Relaxed structures from a DFT study of Ga on Si's site at the Si core of the 30° Shockley partial in SiC (F-43m)

They can include metastable forms and reference structures, such as a clean host or a free molecule. Learned potentials proposed many of the starting structures, and made any amorphous part.

The defect in the dipole's cell (C288GaSi287, net moment 1 μB), relaxed in r2SCAN:
576
Lattice="16.4965 -15.1155 0.7512 15.6266 15.1155 -0.6638 0 0 12.3218" pbc="T T T"
C 9.608 7.227 -0.272
Si 20.341 5.347 -0.164
C 20.321 7.225 -0.172
Si 11.405 7.851 -0.189
Si 22.091 7.861 -0.229
C 11.423 9.744 -0.17
C 16.853 2.196 -0.05
Si 13.272 2.824 -0.089
Si 18.617 2.829 -0.073
C 13.223 4.709 -0.141
C 18.572 4.713 -0.121
Si 15.004 5.336 -0.12
C 14.986 7.223 -0.133
Si 16.767 7.849 -0.129
C 16.771 9.736 -0.106
Si 13.219 10.369 -0.11
Si 18.548 10.361 -0.125
C 18.569 12.246 -0.074
Si 11.667 0.299 0.042
Si 16.935 0.31 0.037
C 13.268 12.261 -0.043
Si 15.068 12.897 -0.023
C 9.974 -0.363 0.115
Si 9.988 -2.252 0.228
Si 20.633 -2.194 0.189
C 22.52 -5.336 0.321
C 24.329 -2.76 0.342
Si 8.252 -4.815 0.364
Si 24.317 -4.682 0.391
C 8.273 -2.995 0.358
C 6.462 -5.391 0.451
Si 4.706 -2.235 0.545
Si 26.178 -2.185 0.637
C 4.736 -0.338 0.655
Si 3.049 0.318 0.74
C 31.689 -0.323 0.838
C 26.431 -0.338 0.902
Si 29.936 0.315 0.886
C 3.238 2.209 0.91
Si 5.059 2.819 0.972
Si 26.533 2.914 1.127
C 5.098 4.712 1.057
C 26.559 4.784 1.162
Si 6.904 5.317 1.19
Si 8.708 7.869 1.242
C 7.369 -0.502 1.257
C 8.786 2.144 1.317
C 24.77 2.43 1.264
C 10.525 4.7 1.329
Si 22.995 5.39 1.288
C 22.983 7.258 1.295
Ga 24.749 0.503 1.373
Si 10.566 2.808 1.385
Si 21.271 2.846 1.409
C 15.903 4.71 1.429
C 21.236 4.729 1.368
Si 12.314 5.332 1.382
Si 17.677 5.339 1.419
C 12.304 7.223 1.365
C 17.657 7.222 1.407
Si 14.092 7.85 1.405
Si 19.432 7.85 1.379
C 14.106 9.74 1.429
C 19.43 9.73 1.397
Si 15.892 10.368 1.445
C 23.034 -0.352 1.549
C 14.18 2.194 1.475
C 19.515 2.204 1.472
Si 15.951 2.824 1.477
C 15.934 12.258 1.505
Si 17.721 12.893 1.493
C 12.524 -0.326 1.62
C 17.844 -0.319 1.59
Si 9.001 0.268 1.57
Si 14.279 0.309 1.585
Si 19.599 0.318 1.564
C 14.406 -12.903 1.684
Si 16.188 -12.273 1.666
C 16.233 -10.383 1.727
Si 18.018 -9.757 1.74
Si 16.22 -4.719 1.739
C 16.172 -2.834 1.69
Si 12.609 -2.21 1.706
Si 17.941 -2.204 1.688
Si 12.698 -9.728 1.774
C 18.031 -7.867 1.764
C 12.695 -7.849 1.794
Si 14.467 -7.228 1.763
Si 19.818 -7.243 1.801
C 19.806 -5.354 1.783
C 14.447 -5.345 1.752
Si 10.887 -4.734 1.814
Si 21.592 -4.722 1.833
C 10.854 -2.852 1.78
C 21.549 -2.842 1.772
Si 7.358 -2.304 1.839
Si 23.326 -2.174 1.797
C 23.415 -7.889 1.92
Si 9.135 -7.245 1.894
C 9.124 -5.378 1.907
C 25.219 -5.335 1.967
Si 5.575 -4.763 2.006
C 5.589 -2.892 2.034
Si 27.025 -4.734 2.112
Si 5.798 0.273 2.112
C 27.066 -2.846 2.187
Si 28.883 -2.218 2.258
C 2.192 -0.327 2.274
Si 0.445 0.314 2.322
C 29.038 -0.323 2.412
Si 27.303 0.325 2.459
C 5.989 2.152 2.503
C 27.385 2.226 2.632
Si 25.661 5.388 2.725
Si 7.817 2.743 2.78
Si 23.889 2.947 2.813
C 7.813 4.662 2.767
C 23.876 4.803 2.822
Si 9.607 5.318 2.842
C 9.608 7.226 2.81
C 22.162 2.225 2.949
C 13.22 4.705 2.94
Si 20.342 5.349 2.915
C 14.987 7.222 2.948
C 20.323 7.23 2.908
Si 11.404 7.851 2.892
Si 22.094 7.869 2.851
C 11.421 9.746 2.913
C 11.483 2.183 2.968
C 16.855 2.196 3.029
Si 13.266 2.818 2.993
Si 18.618 2.831 3.005
C 18.574 4.715 2.959
Si 15.002 5.334 2.961
Si 16.769 7.85 2.952
C 16.777 9.739 2.974
Si 13.216 10.369 2.971
Si 18.558 10.366 2.955
C 13.26 12.261 3.041
C 18.601 12.258 3.004
C 15.19 -0.322 3.131
C 20.479 -0.313 3.139
Si 11.584 0.301 3.134
Si 16.943 0.31 3.115
Si 22.215 0.334 3.058
Si 15.058 12.896 3.059
C 17.061 -12.905 3.196
Si 13.533 -12.265 3.243
Si 18.857 -12.276 3.209
C 13.51 -2.84 3.246
Si 15.271 -2.207 3.218
C 9.79 -0.344 3.216
C 13.57 -10.375 3.298
C 18.906 -10.385 3.281
Si 20.702 -9.765 3.338
Si 15.348 -9.749 3.277
C 15.355 -7.861 3.3
Si 11.802 -7.234 3.346
Si 17.135 -7.236 3.301
C 11.785 -5.357 3.339
C 17.119 -5.348 3.288
Si 13.552 -4.723 3.293
Si 18.899 -4.723 3.306
C 18.851 -2.835 3.254
Si 9.943 -2.22 3.313
Si 20.626 -2.2 3.27
C 10.032 -7.863 3.407
C 20.72 -7.869 3.355
Si 22.515 -7.244 3.433
C 22.518 -5.337 3.402
C 24.32 -2.762 3.418
C 6.455 -5.373 3.532
Si 8.217 -4.735 3.451
Si 24.314 -4.686 3.47
C 8.179 -2.818 3.45
Si 4.768 -2.243 3.621
Si 26.162 -2.196 3.713
C 4.949 -0.35 3.712
Si 3.148 0.302 3.803
C 31.658 -0.324 3.925
C 26.369 -0.308 3.989
Si 29.91 0.318 3.975
C 3.262 2.197 3.984
Si 5.074 2.808 4.046
Si 24.734 0.529 4.089
C 5.104 4.707 4.13
Si 26.541 2.9 4.206
C 26.548 4.768 4.244
C 24.775 2.339 4.344
Si 6.906 5.316 4.267
Si 8.708 7.87 4.322
C 8.751 2.125 4.417
C 10.518 4.691 4.412
C 21.232 4.73 4.449
Si 22.99 5.394 4.373
C 12.303 7.22 4.445
C 22.981 7.26 4.375
Si 10.552 2.794 4.473
Si 21.264 2.848 4.489
C 15.904 4.709 4.509
Si 12.311 5.327 4.463
Si 17.677 5.338 4.499
C 17.657 7.221 4.488
Si 14.092 7.848 4.484
Si 19.431 7.848 4.46
C 14.107 9.738 4.508
C 19.428 9.727 4.481
Si 15.893 10.367 4.523
C 23.177 -0.285 4.635
Si 14.283 0.308 4.647
C 14.183 2.193 4.553
C 19.51 2.204 4.553
Si 15.952 2.824 4.556
C 15.936 12.258 4.578
Si 17.724 12.894 4.564
Si 16.182 -12.271 4.747
C 12.532 -0.329 4.668
C 17.832 -0.32 4.676
Si 19.581 0.318 4.653
C 14.397 -12.902 4.767
C 16.23 -10.381 4.808
Si 18.016 -9.753 4.821
C 18.031 -7.862 4.845
Si 14.465 -7.231 4.845
C 14.444 -5.348 4.835
Si 16.218 -4.721 4.821
C 10.855 -2.858 4.835
C 16.169 -2.836 4.774
Si 12.609 -2.213 4.774
Si 17.937 -2.205 4.771
Si 8.929 0.261 4.822
Si 12.693 -9.735 4.855
C 12.691 -7.855 4.877
Si 19.82 -7.238 4.882
C 19.812 -5.345 4.864
Si 10.888 -4.738 4.881
Si 21.601 -4.71 4.913
C 21.568 -2.815 4.851
Si 23.356 -2.158 4.887
C 23.416 -7.889 4.999
Si 9.134 -7.249 4.955
C 9.125 -5.383 4.953
C 25.217 -5.334 5.048
Si 5.572 -4.769 5.099
C 5.577 -2.901 5.147
Si 7.336 -2.297 5.1
Si 27.022 -4.727 5.192
C 27.054 -2.827 5.269
Si 28.873 -2.212 5.34
C 2.204 -0.325 5.317
Si 0.452 0.314 5.376
Si 5.722 0.29 5.365
C 28.991 -0.315 5.498
Si 27.238 0.344 5.582
C 5.957 2.177 5.602
C 7.341 -0.49 5.68
C 27.374 2.232 5.721
C 7.808 4.671 5.849
Si 25.655 5.387 5.807
Si 7.798 2.758 5.871
Si 23.885 2.913 5.903
C 23.878 4.781 5.891
Si 9.605 5.321 5.923
C 9.608 7.228 5.889
Si 22.09 7.861 5.932
C 11.5 2.184 6.046
C 22.155 2.225 6.025
C 13.223 4.708 6.02
C 18.571 4.713 6.04
Si 15.004 5.336 6.041
Si 20.339 5.347 5.997
C 14.987 7.222 6.028
C 20.321 7.225 5.989
Si 16.767 7.849 6.032
Si 11.404 7.853 5.971
C 11.423 9.749 5.988
Si 13.219 10.37 6.049
Si 18.549 10.361 6.035
Si 22.24 0.343 6.134
C 16.853 2.196 6.111
Si 13.273 2.823 6.072
Si 18.616 2.83 6.088
C 16.772 9.735 6.054
C 18.57 12.246 6.086
C 13.267 12.262 6.114
Si 15.067 12.897 6.135
C 15.172 -0.321 6.215
C 20.494 -0.307 6.197
Si 11.667 0.299 6.203
Si 16.933 0.31 6.199
C 17.064 -12.905 6.269
Si 13.529 -12.265 6.328
Si 18.861 -12.277 6.283
C 13.499 -2.837 6.327
C 18.854 -2.833 6.332
Si 15.263 -2.206 6.3
Si 20.629 -2.192 6.349
C 9.974 -0.364 6.276
C 13.567 -10.377 6.38
C 18.907 -10.386 6.356
Si 20.704 -9.769 6.414
Si 15.346 -9.75 6.358
C 15.355 -7.862 6.38
C 20.722 -7.87 6.435
Si 11.797 -7.232 6.428
Si 17.136 -7.236 6.382
C 11.775 -5.352 6.421
C 17.121 -5.348 6.369
Si 13.546 -4.721 6.374
Si 18.901 -4.72 6.387
Si 9.988 -2.253 6.389
C 10.022 -7.854 6.487
Si 22.516 -7.244 6.512
C 22.519 -5.336 6.482
Si 8.252 -4.816 6.525
C 8.273 -2.995 6.519
C 24.319 -2.765 6.502
C 6.462 -5.391 6.612
Si 24.314 -4.686 6.552
Si 4.706 -2.234 6.705
Si 26.147 -2.175 6.807
C 4.737 -0.338 6.815
Si 3.051 0.318 6.899
C 31.68 -0.322 6.994
Si 29.924 0.318 7.043
C 26.297 -0.283 7.095
C 3.239 2.21 7.071
Si 5.059 2.82 7.133
C 5.099 4.713 7.218
Si 26.522 2.896 7.292
C 26.544 4.766 7.325
C 7.369 -0.502 7.418
C 24.75 2.348 7.42
Si 6.905 5.318 7.351
Si 22.993 5.39 7.449
Si 8.709 7.871 7.404
C 8.786 2.144 7.478
Si 10.566 2.808 7.546
C 10.525 4.7 7.49
C 21.234 4.729 7.529
Si 12.314 5.332 7.542
C 12.305 7.223 7.524
C 22.982 7.256 7.455
Si 19.432 7.85 7.54
C 14.18 2.194 7.637
C 19.514 2.204 7.634
Si 15.951 2.824 7.639
Si 21.269 2.847 7.572
C 15.903 4.709 7.59
Si 17.677 5.339 7.58
C 17.657 7.222 7.568
Si 14.093 7.85 7.564
C 14.106 9.741 7.588
C 19.43 9.73 7.558
Si 15.893 10.368 7.604
C 23.086 -0.311 7.672
Si 9.001 0.268 7.731
Si 14.278 0.308 7.747
Si 19.596 0.319 7.726
C 15.935 12.258 7.663
Si 17.721 12.894 7.652
C 14.401 -12.902 7.844
Si 16.186 -12.273 7.826
C 12.524 -0.326 7.782
C 17.842 -0.319 7.752
Si 24.725 0.529 7.755
C 16.231 -10.382 7.888
Si 18.018 -9.756 7.901
Si 12.69 -9.736 7.936
C 18.031 -7.865 7.925
Si 14.464 -7.232 7.924
C 14.445 -5.348 7.913
C 19.81 -5.348 7.944
Si 16.219 -4.72 7.9
C 10.854 -2.853 7.941
C 16.172 -2.835 7.852
C 21.556 -2.825 7.932
Si 12.608 -2.211 7.867
Si 17.941 -2.204 7.85
C 12.69 -7.856 7.955
Si 19.819 -7.24 7.962
Si 10.887 -4.735 7.975
Si 21.597 -4.714 7.994
Si 7.359 -2.304 8
Si 23.334 -2.162 7.957
C 23.416 -7.887 8.081
Si 9.135 -7.248 8.055
C 9.124 -5.38 8.068
C 25.22 -5.332 8.127
Si 5.575 -4.763 8.167
C 5.589 -2.892 8.195
Si 27.026 -4.728 8.269
C 27.066 -2.833 8.34
Si 5.798 0.273 8.272
Si 28.886 -2.217 8.415
C 2.193 -0.327 8.43
Si 0.447 0.315 8.477
C 29.033 -0.322 8.562
Si 27.301 0.326 8.649
C 5.99 2.153 8.664
C 27.38 2.226 8.798
Si 7.817 2.743 8.941
C 7.814 4.662 8.928
Si 25.661 5.387 8.89
Si 23.891 2.95 8.993
C 23.876 4.802 8.976
Si 9.607 5.319 9.003
C 9.609 7.226 8.97
Si 22.093 7.87 9.011
C 11.483 2.183 9.129
C 22.165 2.225 9.112
C 13.219 4.706 9.101
C 18.574 4.715 9.12
Si 15.002 5.335 9.122
Si 20.342 5.349 9.078
C 14.987 7.223 9.108
C 20.323 7.23 9.069
Si 11.404 7.851 9.051
Si 16.768 7.851 9.113
C 11.422 9.746 9.068
C 16.777 9.74 9.135
Si 13.218 10.369 9.13
Si 18.558 10.366 9.116
Si 22.226 0.333 9.224
C 16.856 2.197 9.191
Si 13.266 2.818 9.154
Si 18.619 2.831 9.168
C 13.264 12.261 9.197
C 18.6 12.258 9.164
Si 15.061 12.897 9.217
C 15.19 -0.321 9.293
C 20.488 -0.311 9.293
Si 11.584 0.301 9.296
Si 16.943 0.311 9.277
C 17.062 -12.904 9.354
Si 13.531 -12.264 9.405
Si 18.858 -12.275 9.369
C 18.906 -10.384 9.442
Si 15.347 -9.749 9.438
C 17.12 -5.347 9.449
C 13.51 -2.841 9.407
C 18.854 -2.833 9.415
Si 15.271 -2.206 9.379
Si 20.63 -2.196 9.434
C 9.79 -0.344 9.377
C 13.568 -10.375 9.459
Si 20.703 -9.764 9.498
C 15.355 -7.861 9.46
C 20.722 -7.866 9.516
Si 11.802 -7.235 9.508
Si 17.136 -7.235 9.462
C 11.785 -5.357 9.5
Si 13.552 -4.723 9.454
Si 18.901 -4.72 9.468
Si 9.943 -2.22 9.474
C 10.031 -7.865 9.568
Si 22.517 -7.24 9.594
C 22.522 -5.331 9.562
Si 8.217 -4.735 9.611
Si 24.319 -4.679 9.631
C 8.179 -2.817 9.611
C 24.332 -2.75 9.577
C 6.454 -5.372 9.692
Si 4.768 -2.243 9.781
Si 26.184 -2.188 9.886
C 4.948 -0.35 9.872
Si 3.148 0.303 9.962
C 31.667 -0.324 10.078
Si 29.924 0.319 10.13
Si 24.782 0.529 10.13
C 3.262 2.197 10.144
C 26.431 -0.318 10.19
Si 5.074 2.809 10.206
C 5.105 4.707 10.291
Si 26.542 2.904 10.379
C 26.552 4.773 10.407
Si 6.907 5.317 10.427
C 24.784 2.346 10.509
Si 22.991 5.398 10.533
C 22.98 7.263 10.533
Si 8.708 7.871 10.483
C 8.751 2.126 10.577
Si 10.552 2.795 10.634
C 10.518 4.691 10.573
C 21.234 4.73 10.609
Si 12.311 5.328 10.624
C 12.302 7.22 10.605
C 17.657 7.222 10.649
Si 14.091 7.849 10.645
Si 19.431 7.848 10.621
C 19.427 9.728 10.642
C 14.183 2.194 10.714
C 19.513 2.205 10.714
Si 15.953 2.824 10.717
Si 21.27 2.846 10.656
C 15.904 4.71 10.67
Si 17.677 5.338 10.66
C 14.106 9.739 10.668
Si 15.893 10.368 10.684
C 15.936 12.259 10.739
Si 17.723 12.895 10.725
C 12.532 -0.328 10.829
C 17.836 -0.319 10.835
C 23.204 -0.272 10.784
Si 14.283 0.308 10.808
Si 19.588 0.319 10.813
C 14.4 -12.9 10.924
Si 16.184 -12.27 10.906
C 16.171 -2.835 10.934
Si 12.609 -2.213 10.934
Si 17.939 -2.204 10.932
C 16.231 -10.38 10.968
Si 18.017 -9.751 10.981
Si 12.695 -9.733 11.018
C 12.692 -7.853 11.038
C 18.033 -7.861 11.005
Si 14.466 -7.23 11.006
Si 19.821 -7.236 11.043
C 14.446 -5.346 10.996
C 19.815 -5.342 11.025
Si 10.888 -4.737 11.042
Si 16.219 -4.72 10.982
C 10.855 -2.857 10.995
C 21.576 -2.81 11.012
Si 23.368 -2.143 11.046
Si 8.929 0.261 10.983
Si 9.135 -7.247 11.116
C 9.125 -5.381 11.113
Si 21.605 -4.706 11.075
C 23.417 -7.888 11.159
C 25.22 -5.333 11.208
Si 5.572 -4.768 11.26
C 5.576 -2.901 11.308
Si 7.336 -2.297 11.261
Si 27.027 -4.734 11.352
C 27.071 -2.848 11.427
Si 28.885 -2.212 11.5
C 2.205 -0.324 11.478
Si 0.454 0.314 11.537
Si 5.721 0.29 11.526
C 29.04 -0.317 11.653
Si 27.294 0.332 11.737
C 7.34 -0.49 11.841
C 5.957 2.177 11.762
C 27.389 2.231 11.882
Si 7.797 2.758 12.032
C 7.808 4.671 12.009
C 23.878 4.795 12.046
Si 25.659 5.395 11.969
Si 23.899 2.925 12.065
Si 9.605 5.32 12.084
C 11.5 2.184 12.207
C 22.165 2.226 12.19
Si 22.255 0.34 12.298
C 17.065 -12.905 12.43
Si 18.862 -12.277 12.444
C 15.174 -0.32 12.375
C 20.5 -0.307 12.356
Si 13.534 -12.264 12.489
C 13.573 -10.373 12.54
C 18.908 -10.386 12.516
Si 15.35 -9.748 12.519
C 15.357 -7.86 12.541
Si 17.137 -7.235 12.542
C 17.121 -5.347 12.529
Si 13.547 -4.719 12.535
Si 18.902 -4.72 12.547
C 13.5 -2.835 12.488
C 18.856 -2.832 12.493
Si 15.265 -2.205 12.46
Si 20.704 -9.769 12.575
C 20.722 -7.871 12.595
C 10.024 -7.847 12.648
Si 11.799 -7.228 12.589
C 11.777 -5.349 12.581
Si 22.517 -7.244 12.673
